1. low-density a-InGaZnO4 model with ρ = 5.53 g·cm⁻³, O atom (bonded to 3 Ga; 3.97 Å from the defect) at an O vacancy (charge 0; the missing O was bonded to 1 Ga and 2 Zn; nearest metals Zn at 1.7 Å, Ga at 1.9 Å, Zn at 2.5 Å, Zn at 3.3 Å and Ga at 3.8 Å): r²SCAN (remark: not checked against measurements; a learned potential made the glass; it may ionize in a larger cell; with the core hole its sign may differ) initial-state chemical shift of the O 1s binding energy from its mean in the defect-free film -0.26 eV, defect-induced initial-state shift in the O 1s binding energy of the same atom -0.11 eV